bare Cu(111), F atom (bonded to Nb; F-Nb 1.89 Å; one of 4 alike) of intact adsorbed NbF5, coverage 1.14 per nm² | PBEsol ΔSCF on r²SCAN+rVV10 geometries (remark: not checked against measurements) | ΔE$_{B}$(F 1s) + Φ(adsorbate-free surface), relative to the average over 5 F bonded to Nb in gaseous NbF$_{5}$ -3.40 eV
the aqueous cleavage of the Si-H bond of Si(SiH3)3-H (a cluster model of silicon) by HF2⁻, 6 further explicit waters, etchant at 1 mol/L, associative path | LC-ωPBE-D3(BJ)/SMD//B3LYP-D4 (remark: this method missed its lab check) | free energy of the pre-reaction complex with respect to the isolated reactants at 25 °C 28.4 kJ/mol | free energy of the Si–F bond-forming transition state TS1 relative to the isolated reactants at 25 °C 84.7 kJ/mol | ΔG of the adduct intermediate with respect to the separate reactants at 25 °C 70.8 kJ/mol | relative Gibbs free energy of transition state 2 at 25 °C (Si–H bond cleavage plus 2 H transfers, separated reactants = 0) 100.9 kJ/mol | Gibbs free energy of the product complex relative to the separated reactants at 25 °C -20.3 kJ/mol
reaction Mo((CH3)3CN)2(N(CH3)2)2* → Mo((CH3)3CN)(N(CH3)2)2* + (CH3)3CN* on Mo(321) precovered with 1.8 (CH3)3CN per nm², 1.67 nm² cell | harmonic transition-state theory on rev-vdW-DF2 (remark: this method missed its lab check on clean surfaces' barriers; may be too fast, as any rise to the separated fragments isn't counted) | log₁₀ of the reaction probability per gas-surface collision at 300 °C, without blocking by the layer 0.0
N(CH$_{3}$)$_{2}$ on Si-precovered (13.7 nm⁻²), Si-terminated NbSi$_{2}$(10$\bar{1}$2), 1.53 nm² cell | optB88-vdW//rev-vdW-DF2 (remark: the same calculation in rev-vdW-DF2 missed its lab check on clean surfaces; the surface itself rearranges; the layer rearranges into a higher form than its reference, and a lower one may exist; the layer has a lower arrangement that the search missed) | energy of formation from CH$_{4}$(g), NH$_{3}$(g) and H$_{2}$(g) 0.70 eV | adsorption energy difference from the bare surface (positive if weaker) 0.20 eV
low-cristobalite SiO$_{2}$(101) (single-silanol coverage: 4.9 nm⁻²), band of the C-C stretch of CH bonded to two C and Hf (mixed with the bend of CH bonded to two C and Hf; the higher in wavenumber of 2 such; 4 modes per cell) at the reacting site after the step O-H* + HfCp2Cl2 → O-Hf(C5H5)2Cl* + HCl, 1.6 nm² cell | r²SCAN+rVV10 (remark: such values missed their lab check in r2SCAN+rVV10; the product may have lower forms) | minimum harmonic wavenumber among the band's modes 1391 cm-1 | position of the band's highest-lying mode in the harmonic approximation 1401 cm-1
H$_{2}$* + O* → OH* + H* on Ru(10$\bar{1}$5) predosed to 8.9 O per nm², 1.35 nm² cell | RPBE//rev-vdW-DF2 (remark: not checked against measurements; the layer rearranges into a higher form than its reference, and a lower one may exist; the search may have missed a lower arrangement of the layer) | reaction energy with each species adsorbed separately -0.89 eV
gaseous SbCl2(OSiMe3), name: dichloro(trimethylsiloxo)antimony | ωB97M-V without VV10//ωB97X-D3(BJ) | permanent dipole moment 1.85 D
the reaction Si3H8* → SiH3SiH2SiH2* + H* on Ni/Si-terminated NiSi(111) precovered with 6.9 Cl per nm², 1.16 nm² cell | rev-vdW-DF2 (remark: this method missed its lab check on clean surfaces' barriers; an adsorbed state may be short-lived) | E$_{a}$ from the adsorbed reactant 0.30 eV
TeO$_{2}$ in the amorphous state, reaction Te-O + NH3 → Te-NH2 + H-O of one molecule with one Te-O bond, at one 2.03 Å bond picked as typical, with the attacked Te bonded to 4 O, and the leaving O to 2 Te at an angle of 123° to the bond, with the molecule beside it, before it reacts | r²SCAN+rVV10 (remark: a learned potential made the glass; other bonds change too) | distance between the attacked Te and the leaving O 2.04 Å | separation between the Te under attack and the incoming molecule's N 4.03 Å | N–H distance (N from the molecule, H the transferred atom) 1.02 Å | distance d(O–H) between the leaving and transferred atoms 6.11 Å
underdense amorphous InGaZnO$_{4}$ of density 4.75 g/cm³, O atom (neighbours Ga at 1.90 Å (which has 4 O), Zn at 1.97 Å (4 O), In at 2.16 Å (5 O), In at 2.42 Å (5 O)), defect-free, quenched sample 5, 1 eV broadening, energy scale calibrated to ZnO's measured peak | r²SCAN with a full core hole (remark: such values missed their lab check; a learned potential made the glass) | rising-edge energy at 0.25 Mb in the O K-edge absorption spectrum 531.98 eV | centroid energy of the O K-edge absorption spectrum between 528 and 548 eV 538.53 eV | O K-edge XANES peak energy (peak 1 of 4) 534.7 eV | energy of the 2nd of 4 maxima in the oxygen K-edge X-ray absorption spectrum 536.5 eV | energy of the 3rd of 4 peaks in the O K-edge XAS spectrum 539.4 eV | O K-edge XANES peak energy (peak 4 of 4) 543.6 eV
hexagonal La2O3 (P-3m1), Y on La's site next to Zr on La's site, charge 0, spin 1/2, about Cs symmetry, nucleus: Zr with 5 O at 2.06 to 2.13 Å, part of the defect and with the most spin | HSE06 hybrid DFT (remark: this charge is never the stable one; the isotropic part is numerically unsure by about 3 MHz; the isotropic part lacks core polarization) | a$_{iso}$(⁹¹Zr) -0.09 MHz
the product complex of the gas-phase silylation MoH2(EtCp)2 + SiH4 → MoH2(EtCp)(SiH3) + EtCpH, singlet; EtCpH: 1-ethylcyclopentadiene | ωB97X-D3(BJ) | relative entropy at 298 K and 1 bar (vs. separated reactants) -163.2 J/(mol K) | C–Si bond length (additional bond between the reactants) 2.70 Å | C–Si Mayer BO (additional inter-reactant bond) 0.17 | H–Si bond length (additional bond between the reactants) 1.98 Å | H–Si Mayer BO (additional inter-reactant bond) 0.22 | Hirshfeld fragment charge (first reactant) 0.14 e
alpha-germanium, S$_{\mathrm{Ge}}$-H$_{\mathrm{i}}$ complex, at the measured lattice, charge +1, C3v symmetry, local vibrational mode: the 3rd highest of 3, 2-fold degenerate | GGA-PBEsol (remark: the cell may be too small) | harmonic mode frequency ω (64-site supercell, Brillouin zone sampled at one point) 296 cm-1
aqueous cleavage of the Si-O bond of Si(OH)3-OB(OH)3⁻ (a cluster model of borosilicate glass) by H3PO4 with H3O⁺, 3 further explicit waters, etchant at 1 mol/L, its parts already together, associative path | PBE0-D3(BJ)/SMD//B3LYP-D4 (remark: this method missed its lab check; the change with temperature is unreliable) | log10 of the pseudo-first-order Eyring rate constant per bond in s⁻¹ at 80 °C and 1 mol/L preassociated etchant 3.6 | log10 of the pseudo-first-order Eyring rate constant per bond in s⁻¹ at 160 °C and 1 mol/L preassociated etchant 5.2
CH$_{3}$CH(CH$_{3}$)NC(CH$_{3}$)N(ads) → CH$_{3}$CH(CH$_{3}$)NCCH$_{3}$(ads) + N(ads) on Al/Cu-terminated θ-CuAl$_{2}$(101) | harmonic transition-state theory on rev-vdW-DF2 (remark: this method missed its lab check on barriers; the surface itself rearranges; a lower minimum than the products' lies just after the saddle) | log₁₀(k_−1/s⁻¹), reverse step, per site with θ = 1 for each reacting adsorbate, T = 300 °C 2.6
zinc-blende GaAs (F-43m), Si on Ga's site next to a vacancy of As, in its lowest form at each charge | HSE06 hybrid DFT (remark: the pair may not be bound) | ΔE^f (q = +2, E$_{F}$ = E$_{v}$, hydrostatic, ΔV/V$_{0}$ = -1.5%) 24 meV | ΔE^f (q = +2, E$_{F}$ = E$_{v}$, hydrostatic, ΔV/V$_{0}$ = +1.5%) -38 meV | change in defect formation energy at -2% biaxial strain in the (001) plane, most favorable orientation, charge state +2, Fermi level at the VBM 154 meV | change in defect formation energy at +2% biaxial strain in the (001) plane, most favorable orientation, charge state +2, Fermi level at the VBM 184 meV | formation energy at -1% strain under [110] uniaxial stress relative to the unstrained crystal, charge state +2, energetically most favourable orientation, Fermi level at the valence band maximum 121 meV | formation energy at +1% strain under [110] uniaxial stress relative to the unstrained crystal, charge state +2, energetically most favourable orientation, Fermi level at the valence band maximum 46 meV
Mo-doped ZnO (P63mc, 1.39% of Zn sites substituted, 5.9×10²⁰ cm⁻³), periodic array of neutral dopants, at the undoped r2SCAN lattice, site symmetry 3m | r2SCAN meta-GGA (remark: the same calculation in HSE06 missed its lab check) | relative shift in the optical (conductivity) effective mass caused by the spin–orbit interaction (undoped host, rigid-band model, matched electron concentration) 0.0 %
Si–Si bond oxidation by H$_{2}$O$_{2}$ in the presence of HCl in water (SiF$_{3}$-SiH$_{3}$ cluster model of Si), 3 further explicit waters, etchant at 1 mol/L, its parts already together, multistep oxidation | ωB97M-V/C-PCM//B3LYP-D4 (remark: this method missed its lab check) | largest free energy barrier at 25 °C measured from the reactants or any preceding minimum 73.1 kJ/mol | log10 of the pseudo-first-order Eyring rate constant per bond in s⁻¹ at 25 °C and 1 mol/L preassociated etchant 0.0
C-type yttria, N$_{\mathrm{O}}$-H$_{\mathrm{i}}$ complex, charge +1, spin 1/2, about C1 symmetry, nucleus: N with 1 H at 1.04 Å and 4 Y at 2.40 to 2.60 Å, part of the defect and with the most spin | HSE06 hybrid DFT (remark: this charge is never the stable one; the sign means little, as η is near 1) | C$_{Q}$(¹⁴N) 4.92 MHz | EFG asymmetry parameter η 0.95
short-circuited IrO$_{2}$(100)/Pca2_1-Hf$_{0.5}$Zr$_{0.5}$O$_{2}$(001)/IrO$_{2}$(100) heterostructure with each electrode terminated by its O plane, 8 cation planes thick, ordered alloy, rutile IrO2 strained to fit the film, abrupt single-domain model, polarization counted from cubic fluorite, with 1/2 O added and 1/2 H added for each outermost cation at its top interface, polarized toward the top interface | RPBE on r²SCAN+rVV10 geometries (remark: not checked against measurements; the reference film became distorted at an interface; includes any change in the interface's reconstruction) | interface hydroxylation energy per OH relative to the stoichiometric interface, from O$_{2}$ and H$_{2}$ at 0 K, uncorrected -1.35 eV per OH added
first intermediate of aqueous Br$_{2}$-driven oxidation of the Cd-S bond of Cd(OH)(H$_{2}$O)$_{2}$-SH, a CdS cluster model, 3 further explicit waters, etchant at 1 mol/L, multistep oxidation; at this point: with the bond whole and no new group other than water on the metal | ωB97M-V/SMD//B3LYP-D4 | Wiberg bond order (WBO) of the cadmium–sulfur bond to the leaving group 0.15 | IAO net charge q(Cd) of the central atom 1.54 e | partial charge on the leaving sulfur from intrinsic atomic orbital analysis -0.23 e
amorphous HfO2 with 6.7 F per nm², C atom (bonded to H, 2 C and Ru, and to Hf of the surface) of intact adsorbed Ru(EtCp)2, coverage 0.84 per nm² | r²SCAN ΔSCF on r²SCAN+rVV10 geometries (remark: not checked against measurements; one small patch, and a learned potential made the glass; the surface is metastable, as it has a lower form) | core-level C 1s binding-energy shift (relative to C bonded to H, 2 C and Ru in gaseous Ru(EtCp)2, 1.43, 1.43 and 2.18 Å from its heavy neighbours) 0.37 eV | initial-state part of the C 1s shift (relative to C bonded to H, 2 C and Ru in gaseous Ru(EtCp)2, 1.43, 1.43 and 2.18 Å from its heavy neighbours) 1.40 eV | final-state (screening) part of the C 1s shift (relative to C bonded to H, 2 C and Ru in gaseous Ru(EtCp)2, 1.43, 1.43 and 2.18 Å from its heavy neighbours) -1.03 eV
tungsten (Pm$\bar{3}$n, cubic), silver diffusing by the vacancy mechanism, on W's site, paired with a vacancy of W | PBEsol on r²SCAN geometries (remark: the same calculation in r2SCAN missed its lab check on differences between solutes) | Q with thermal equilibrium vacancies 6.48 eV | diffusion activation energy at constant vacancy concentration 2.73 eV
reaction Ni(CH3N(CH2)CH2CH(CH3)O)(dmap)* → Ni(dmap)* + CH3N(CH2)CH2CH(CH3)O* on Ni(111), dmap: 1-dimethylamino-2-propoxide | RPBE//rev-vdW-DF2 (remark: the barrier may be too low, as DFT didn't follow the whole path) | E$_{a}$ from the adsorbed reactant 0.65 eV
reaction [La(SO$_{4}$)(H$_{2}$O)$_{8}$]⁺ ⇌ [La(SO$_{4}$)(OH)(H$_{2}$O)$_{6}$] + H$_{2}$O + H⁺ in aqueous solution, ligand, in any protonation state: sulfate | PBE0-D3(BJ)/SMD//B3LYP-D4 with no outer waters and a literature proton hydration energy (remark: the same calculation in ωB97M-V/SMD missed its lab check; the method's mean absolute error on like measurements is 4.1 log units) | pK_a at 25 °C 13.0
aqueous conversion of [WF2(OH)3(H2O)]⁻ (octahedral, triplet) to [WF2(OH)3]⁻ (trigonal bipyramidal, triplet), balanced by liquid water | PBE0-D3(BJ)/SMD//B3LYP-D4 with no outer waters (remark: not checked against measurements) | standard-state Gibbs free energy change (25 °C) -6.8 kJ/mol
H interstitial near where SiO$_{2}$ meets the (1$\bar{1}$00) face of GaN, 2.9 Å into the amorphous SiO2 from interface 2, bonded to 1 O at charge +1, bonded to 2 Ga at charge -1 | TASK (remark: one site in one model; its depth differs with its charge; the same calculation in HSE06 missed its lab check) | effective correlation energy U_eff at charge state 0 -2.07 eV
4H-SiC (P63mc), C on Si's site next to N on C's site, 4H polytype, charge 0, Cs symmetry, local vibrational mode: the 3rd highest of 3, mostly of atoms other than the defect's C and N, in a phonon gap | r2SCAN meta-GGA (remark: its lab check passed, but had no case like this) | harmonic vibrational frequency 708 cm-1
amorphous Si$_{3}$N$_{4}$ surface carrying 4.3 × 10¹⁴ NH$_{2}$/cm² and 4.3 × 10¹⁴ NH/cm², band of the antisymmetric N-H stretch of NH2 bonded to Si (the higher in wavenumber of 2 such; one mode per cell) at the reacting site before the step N-H* + Hf(NMe2)4 → N-Hf(NMe2)3* + HNMe2, 1.2 nm² cell | GGA-PBEsol (remark: not checked against measurements; one small patch, and a learned potential made the glass; rough, from few k-points) | in-plane infrared intensity I$_{x}$ + I$_{y}$ per cell 74 km/mol
clean (110) face of SnO$_{2}$ in the rutile structure, Si atom (in C3H9Si; bonded to 3 C, and to O of the surface) of reacted SiMe3Cl (split into C3H9Si (on O) and Cl (on Sn)), coverage 0.78 per nm² | PBEsol ΔSCF on r²SCAN+rVV10 geometries (remark: its lab check passed, but had no case like this; other products may be lower) | BE(Si 2p3/2) relative to E$_{vac}$ of the surface prior to adsorption (single-line experimental calibration) 106.50 eV
TiSi2 (Fddd), randomly placed Mg atoms on Ti sites, 11.9 per 100 lattice sites, or 36% of the Ti sites | LDA on PBEsol geometries | N(E$_{F}$) 0.41 states/(eV atom)
Mg1 O2 Zn1 (Pmc2$_{1}$, orthorhombic), In$_{\mathrm{Mg}}$, an ordered alloy | DD-RSH-CAM | In–O nearest-neighbour bond length for charge +1 2.03 Å | indium displacement from the lattice site in the +1 charge state 0.03 Å | In–O nearest-neighbour bond length for charge 0 2.08 Å | indium displacement from the lattice site in the 0 charge state 0.01 Å | In–O nearest-neighbour bond length for charge -1 2.19 Å | indium displacement from the lattice site in the -1 charge state 0.09 Å